Calculated properties

Crystal & Symmetry & System & Theory & Remark & Result \\
\hline
F⁻ + GeF$_3$(PH$_3$)⁺ ion-pair channel of gas-phase GeF$_4$(PH$_3$) under electron impact & - & - & CCSD(T)//ωB97X-D3(BJ) & not checked against measurements & thermochemical threshold E$_{th}$(0 K) 8.87 eV \\
surface reaction Rh(CH$_2$CHCH$_2$)$_3$_ads → Rh(CH$_2$CHCH$_2$)$_2$(CH$_2$CHCH)_ads + H_ads on Rh(111) with 3.8 × 10¹⁴ cm⁻² of preadsorbed NH & - & lateral cell area: 1.57 nm² & harmonic transition-state theory on RPBE//rev-vdW-DF2 & may be too fast, as any rise to the separated fragments isn't counted; the reactant is unbound in this method, so this means little & 200 °C forward rate constant, log10(k/s⁻¹) 9.6; 300 °C forward rate constant, log10(k/s⁻¹) 10.3; 400 °C forward rate constant, log10(k/s⁻¹) 10.9 \\
4H-SiC & - & ($\mathrm{Sc_{Si}}$–$\mathrm{H_{i}}$) defect complex, k-type Si site, M = 1 μB (q = -1), M = 0 μB (q = -2), metastable structure at q = -1 & DD-r2SCAN & one charge is never the lowest (negative U) & mass-weighted atomic displacement between the relaxed -1 and -2 charge states 1.30 amu^½ Å; ΔR$_{max}$ between charge states -1 and -2 0.23 Å \\
In-Ga-Zn oxide (amorphous, 1:1:4 metal atomic ratio) & - & Ga atom (bonded to 4 O; 3.89 Å from the defect) at interstitial H (charge +1; as a hydroxyl; nearest metals Zn at 2.4 Å, Zn at 2.5 Å, Zn at 2.5 Å, Zn at 2.7 Å and In at 3.2 Å) & DFT (r2SCAN) & not checked against measurements; a learned potential made the glass; without the cell's charged background, about 0.2 eV higher per unit of positive charge; with the core hole its sign may differ & Ga 1s XPS binding energy shift (initial-state approximation) referenced to the mean of all Ga sites in the defect-free film 0.14 eV; initial-state Ga 1s core-level binding energy shift relative to the same atom in the defect-free structure 0.04 eV \\
the intermediate in the aqueous cleavage of the Ge-Si bond of Ge(SiH3)2(OH)-SiH3 (a cluster model of SiGe) by HF2⁻ with NH4⁺ & - & 3 further explicit waters, etchant at 1 mol/L, its parts already together, direct path with no adduct; at this point: with the bond broken and a new group on the center & B3LYP-D4/C-PCM & - & r(Ge–Si_leaving) 5.096 Å; new Ge–F bond length 1.839 Å; bond angle between the newly attached and departing groups 79 deg \\
elementary step N$_2$H$_4$* → NH$_2$NH* + H* on the Ru(0001) surface precovered by 1.3 chd nm⁻² & - & 1.59 nm² cell, chd: 1,3-cyclohexadiene & rev-vdW-DF2 & this method missed its lab check on clean surfaces' barriers; the search may have missed a lower arrangement of the layer; the clean surface's cell may differ in width & transition-state energy relative to that on the clean surface, both referenced to the gas phase 0.28 eV \\
tetragonal SrTiO3 & I4/mcm & Au on Ti's site, charge -1, atom: Au with 6 O at 1.99 to 2.34 Å, part of the defect & HSE06 ΔSCF on r2SCAN geometries & such values missed their lab check, which had only other elements; the frozen core may make Au's shifts too large & Au 4f binding energy minus that of gold substituting for titanium in charge state -3 2.24 eV \\
InGaZnO$_4$ (amorphous) & - & O atom (bonded to 2 In, 1 Ga and 1 Zn; 3.24 Å from the defect) at an O vacancy holding one H (charge -1; as H on metal; the missing O was bonded to 2 Ga and 1 Zn; nearest metals Ga at 1.4 Å, Zn at 1.9 Å, Ga at 2.3 Å, Ga at 3.0 Å and Zn at 3.4 Å) & DFT (r2SCAN) & such values missed their lab check; a learned potential made the glass; it may ionize in a larger cell; metals trap two of the electrons, and in HSE06 such forms are almost never as stable as charge +1 & electric quadrupole coupling constant C_Q of the O-17 nucleus 1.96 MHz; asymmetry parameter of the nuclear quadrupole interaction 0.47 \\